DFT results

Compound	Symmetry	System	Functional	Remark	Result
(2×1)-reconstructed Si0.5Ge0.5(100) surface with each dimer atom capped by a single H	-	band of the bend of SiH bonded to three Ge (mixed with the bend of SiH bonded to two Ge and Si; 2 modes per cell) at the reacting site before the step Si-H* + Hf(NMe2)4 → Si-Hf(NMe2)3* + HNMe2, slab model with a cell area of 1.2 nm²	rev-vdW-DF2	not checked against measurements; one random arrangement of the alloy	IR intensity per cell with the field normal to the surface 0.1 km/mol
decomposition of Al(CH3)* to Al* + CH3* over Mo(110)	-	-	harmonic transition-state theory on RPBE//rev-vdW-DF2	the saddle is mainly another motion than the bond's breaking	log10 of the forward rate constant in s⁻¹ at 200 °C 0.9; log10 of the forward rate constant in s⁻¹ at 300 °C 2.7; log10 of the forward rate constant in s⁻¹ at 400 °C 4.0; log10 of the reverse rate constant in s⁻¹ at 300 °C, per site at unit coverages 7.0
polar orthorhombic ZrO2 whose cation sites are 12.5% Al and 6.25% Ti, with 3.12% of the O sites vacant to compensate	-	zero stress, single Zr26Al4Ti2O62 SQS, single domain, axis 1 ∥ long axis, axis 3 ∥ P (fluorite reference)	r²SCAN	not checked against measurements	d33,f with in-plane substrate clamping, along c -6.06 pm/V
amorphous InGaZnO_x (In/Ga/Zn molar ratio 2/2/1)	-	O atom (bonded to 2 In, 1 Ga and 1 Zn; 3.01 Å from the defect) at interstitial H (charge -1; as H on metal; nearest metals In at 1.9 Å, In at 2.0 Å, Ga at 2.8 Å, Ga at 3.0 Å and In at 3.3 Å)	LAK on r2SCAN geometries	such values missed their lab check; a learned potential made the glass; usually not the lowest form at this charge	NQCC C_Q for ¹⁷O -1.54 MHz
Al-site Mo in the Σ5 (310)/[001] symmetric tilt GB of NiAl with the CsCl structure	-	solute concentration per unit boundary area: 3.86 nm⁻²	PBEsol + Landauer transport	the same calculation in r2SCAN missed its lab check on pure metals' clean boundaries; may not be converged	solute-induced increase in specific grain boundary resistance 0.491 fΩ m²; resistance-area product 1.05 fΩ m²; ⟨R⟩, average electron reflection probability 51.3 %; Landauer G/A 0.4898 ×10¹⁵ S/m²
amorphous SiO2 with 4.1 OH/nm²	-	reaction O-[C6H15Si]* + MoCl5 → O-MoCl4* + [C6H15Si]Cl at a full inhibitor layer of (tert-butyl)(dimethylamino)dimethylsilane (bound by SiMe2(tBu)(NMe2) + H* → SiC6H15* + C2H7N; 2.1 per nm²), 1.45 nm² surface unit cell, gas-phase pressure of 10 Pa	transition-state theory on rev-vdW-DF2//r2SCAN+rVV10	not checked against measurements; a higher saddle may lie on the way; one patch of a glass that a learned potential made; the slab has a lower form; with estimated vibrations	common logarithm of the forward reaction rate coefficient (per second, from the adsorbed state) at 400 °C -11.7
gaseous B(NH3)⁻	-	singlet, in loosely held pieces, anion of: ammineboron	ωB97X-D3(BJ)	-	B Hirshfeld charge -0.47 e
low-density amorphous InGaZnO4 (5.53 g/cm³)	-	O atom (bonded to 4 In at 2.09 to 2.45 Å), pristine structure from quench run 2	HSE06 on r2SCAN geometries	such values missed their lab check; a learned potential made the glass	NQCC C_Q for ¹⁷O -3.08 MHz
SiC	P63mc	S on C's site at the C core of the basal 90° Shockley partial, 4H polytype, Burgers vector 1/3⟨1-100⟩, line along ⟨11-20⟩, glide plane (0001), core structure: glide set, with the double-period reconstruction, one defect per 12.3 Å of line	r²SCAN	-	shortest bond length of S at the dislocation core in the +1 charge state 2.13 angstrom; Löwdin charge on S at the dislocation core in charge state +1 -0.05 e; Hirshfeld-projected atomic moment of sulfur at the dislocation core for defect charge +1 0.09 Bohr magnetons; core-centre distance of the minimum-energy site, charge +1 2.2 angstrom; ΔV/V (Voronoi) of its most favorable site in the clean core (q = +1) -1.1 %
amorphous HfO2 with 6.7 OH/nm²	-	tetrakis(dimethylamido)hafnium adsorbed on a full inhibitor layer of 3-hexyne (bound by hexyne + H* → C6H11*; 2.5 per nm²), 1.19 nm² periodic slab model	optB88-vdW//r2SCAN+rVV10	not checked against measurements; one patch of a glass that a learned potential made	energy change on adsorption of the intact molecule (negative if bound) -1.02 eV
H2S/TiO2-terminated tetragonal SrTiO3(001) (clean)	-	not dissociated, surface concentration 0.83E14 cm-2	rev-vdW-DF2//r2SCAN+rVV10	not checked against measurements; the real surface's reconstruction is left out	E_ad (negative values indicate attraction to the surface) -0.60 eV
β-Si3N4(0001) with 6.0 OH/nm² and 6.0 NH/nm²	-	reaction O-H* + Hf(OiPr)4 → O-Hf(OiPr)3* + iPrOH (Hf(OiPr)4 = tetraisopropoxohafnium), 1.50 nm² periodic slab model	ωB97M-V//r2SCAN+rVV10	r2SCAN+rVV10 missed its lab check on barriers; the slab has a lower form	surface reaction barrier starting from the adsorbed state 0.45 eV; E_TS relative to the separated reactants -1.36 eV
amorphous InGaZnO_x (In/Ga/Zn molar ratio 4/1/1)	-	O atom (bonded to 2 In and 1 Ga; to 3 In and 1 Ga without the defect; 2.72 Å from the defect) at an O vacancy holding one H (charge +1; as H on metal; the missing O was bonded to 1 In and 2 Ga; nearest metals Ga at 1.8 Å, In at 2.3 Å, Ga at 2.7 Å, In at 3.6 Å and In at 3.6 Å)	LAK on r2SCAN geometries	such values missed their lab check; a learned potential made the glass; the sign means little, as η is near 1	NQCC C_Q for ¹⁷O -3.20 MHz
amorphous Ta2O5	-	reaction Ta-O + HF → Ta-F + H-O of one molecule with one Ta-O bond, mean over 3 typical bonds	r2SCAN on r2SCAN+rVV10 geometries	the same calculation in r2SCAN+rVV10 missed its lab check on reaction energies; a learned potential made the glass; the search is unsure in glasses with a metal; many such bonds gave no path; at some sites the attacked bond doesn't fully break	reaction energy ΔE referenced to the isolated molecule and the bare glass, negative if favorable 0.46 eV
dissociation of SiClI3* into SiI3* and Cl* on the Si-terminated TiSi(210) surface (lattice parameters b < c < a)	-	-	optB88-vdW//rev-vdW-DF2	the same calculation in rev-vdW-DF2 missed its lab check; an adsorbate has partly split; an earlier saddle may be higher; it probably has a faster way to split; no saddle was found on the path	barrier along the proposed path, relative to the adsorbed reactant 0.09 eV
Si(100)-(2×1):F with one F per dimer Si atom	-	recoil ejection of F from the surface, kick 25° from the outward normal at a random open azimuth to the F atom, which has 1 F-Si bond to the surface and is outermost, 1.18 nm² cell at 0 K	r2SCAN molecular dynamics	this method missed its lab check on differences between elements' cohesive energies	recoil ejection threshold 7.33 eV; E_th(recoil)/E_removal(frozen atoms) 1.28
clean Si(001)-2×1, with one Ga atom in the nearest like top site that isn't bonded to the site	-	reaction PH3(g) → PH2* + H* (dissociative adsorption) at the two atoms of one dimer (bare Si and bare Si), 2.36 nm² cell	HSE06-D3(BJ)//r2SCAN+rVV10	not checked against measurements	reaction energy with the separated reactants as the zero of energy, to the product -2.41 eV
gaseous SiHMeCl	-	name: chlorohydrido(methyl)silicon	ωB97M-V//ωB97X-D3(BJ)	-	E(cation//cation) − E(cation//neutral) -1.06 eV; anion relaxation energy (E_relaxed − E_neutral geometry) -0.74 eV
conversion of adsorbed CH3C(C)C(C)CH and adsorbed oxygen into adsorbed CH2C(C)C(C)CH and adsorbed OH on Ru(10-11)	-	-	harmonic transition-state theory on optB88-vdW//rev-vdW-DF2	the same calculation in rev-vdW-DF2 missed its lab check on barriers; the barrier may be too low, as DFT didn't follow the whole path	log10 of the forward rate constant in s⁻¹ at 200 °C, per site at unit coverages 0.1; log10 of the forward rate constant in s⁻¹ at 300 °C, per site at unit coverages 2.3; log10 of the forward rate constant in s⁻¹ at 400 °C, per site at unit coverages 3.8; log10 of the reverse rate constant in s⁻¹ at 300 °C, per site at unit coverages 5.8
Al(CH3CH(CH2)CH3)Cl2 adsorbed on Al-terminated RuAl(100)	-	-	RPBE//rev-vdW-DF2	the same calculation in rev-vdW-DF2 missed its lab check on binding energies	harmonic Gibbs free energy of adsorption at 10 Pa and 200 °C 0.23 eV; harmonic Gibbs free energy of adsorption at 10 Pa and 300 °C 0.52 eV; harmonic Gibbs free energy of adsorption at 10 Pa and 400 °C 0.81 eV
gaseous SnMe3(GeH3)	-	name: (germyl)trimethyltin	ωB97M-V//ωB97X-D3(BJ)	-	E(cation//cation) − E(cation//neutral) -0.88 eV
amorphous-phase Cu50Si50	-	structure obtained by quenching the liquid	r2SCAN on PBEsol geometries	a learned potential made the glass	total DOS per atom at the Fermi energy 0.26 states/(eV atom)
an extra Mg atom in amorphous MgSiO3	-	charge +2, Fermi level at mid-gap, mean over cells' lowest sites	r²SCAN	not checked against measurements; a learned potential made the glass; the glass settled further in some cells	E_sol (ref. bulk Mg) -2.31 eV; solution energy with a gas-phase Mg atom as reference -4.02 eV
single cadmium adatom on suspended monolayer HfSe2 (1T polytype) without defects	-	-	HSE06+rVV10 on r2SCAN+rVV10 geometries	not checked against measurements; may not be converged	out-of-plane migration barrier through the layer from the landing site 3.92 eV
gaseous NiCl2(thf)	-	name: dichloro(tetrahydrofuran)nickel	B2GP-PLYP-D3(BJ)//ωB97X-D3(BJ)	not checked against measurements	E(neutral) − E(anion) with both at the neutral equilibrium geometry 2.26 eV; adiabatic electron affinity 2.45 eV; first VDE of the corresponding monoanion 2.80 eV
a single Ru adatom on Co(0001) with Sn in a quarter of its top layer	-	-	transition-state theory on RPBE	not checked against measurements; the added element's arrangement is assumed; the prefactor is assumed, and may be tenfold off	exchange rate per path with a surface atom at 25 °C 4.6e-10 s⁻¹; exchange rate per path with a surface atom at 100 °C 1e-05 s⁻¹; exchange rate per path with a surface atom at 250 °C 0.92 s⁻¹; exchange rate per path with a surface atom at 400 °C 520 s⁻¹
monoclinic (P21/c) Hf0.5Zr0.5O2 with Y on 6.25% of the cation sites and compensating vacancies on 1.56% of the O sites	-	clamped to the polar phase's (001) plane at -2% biaxial strain, in its own lowest orientation, one quasi-random Hf15Zr15Y2O63 cell	GGA-PBEsol	not checked against measurements	ΔE vs. polar Pca21 film -28.8 meV per formula unit
amorphous In-Ga-Zn oxide (In:Ga:Zn = 1:1:4)	-	O atom (neighbours Ga at 1.87 Å (which has 4 O), Zn at 1.92 Å (4 O), Zn at 2.05 Å (4 O), In at 2.27 Å (6 O); 3.22 Å from the defect) at interstitial H (charge -1; as H on metal; nearest metals Ga at 1.5 Å, In at 2.3 Å, Zn at 2.5 Å, Zn at 2.5 Å and Zn at 3.1 Å)	LAK on r2SCAN geometries	such values missed their lab check; a learned potential made the glass; usually not the lowest form at this charge; includes a lasting rearrangement of the glass	NQCC C_Q for ¹⁷O 2.11 MHz; EFG tensor asymmetry 0.50
gas-phase reaction Si(OiPr)4 + H2S → Si(OiPr)3(SH) + iPrOH	-	-	ωB97M-V//PBE0-D3(BJ)	not checked against measurements; the barrier from the reactants' complex may be much higher	one-step enthalpic barrier at 298 K, measured from the isolated reactants 120.9 kJ/mol; one-step Gibbs activation energy at 298 K and 1 bar with respect to the free reactants 172 kJ/mol; one-step Gibbs activation energy at 500 K and 1 bar with respect to the free reactants 206 kJ/mol; one-step Gibbs activation energy at 700 K and 1 bar with respect to the free reactants 239 kJ/mol
HfO2:Sc (6.25 cat%) in the monoclinic P21/c phase with compensating V_O on 1.56% of sites	-	Hf30Sc2O63 SQS supercell, one configuration, matched to the polar phase's (111) plane at -3% biaxial strain, own lowest-energy orientation	GGA-PBEsol	not checked against measurements; the monoclinic phase is strongly distorted	average low-frequency dielectric constant at constant strain 19.8; out-of-plane static dielectric constant at constant strain, long axis about 55° and twofold axis about 55° off the film normal, the normal lying in its acute angle 19.1; orientationally averaged ε_∞ 4.92; smallest principal value of ε_r^S (static) 15.7; middle principal static relative permittivity at fixed strain 19.3; largest principal static relative permittivity ε^S 24.4
cyclo[CH(SiCl3)CHCHCHCH](ads) → Cp(ads) + SiCl3(ads) on the Si-terminated (111) surface of C54-TiSi2	-	-	harmonic transition-state theory on optB88-vdW//rev-vdW-DF2	the same calculation in rev-vdW-DF2 missed its lab check on barriers; the surface itself rearranges; a lower path, on which other bonds change too, may exist	log10 of the reverse rate constant in s⁻¹ at 300 °C, per site at unit coverages -4.1
clean (110) surface of tungsten	-	reaction Hf(NMe2)4 → Hf(NMe2)3* + NMe2* (Hf(NMe2)4 = tetrakis(dimethylamido)hafnium) at a full inhibitor layer of diethyl sulfide (bound by Et2S → C2H5S* + C2H5*; 2.7 per nm²), less one molecule per cell,, 1.48 nm² periodic slab model	optB88-vdW//r2SCAN+rVV10	not checked against measurements; from a constrained structure, not a true saddle; the inhibitors move aside, over an unknown barrier; the top may be a constrained point on the way into the layer	E_TS relative to the separated reactants -0.16 eV; ΔE_TS, inhibited minus uninhibited surface, each at its best site 2.81 eV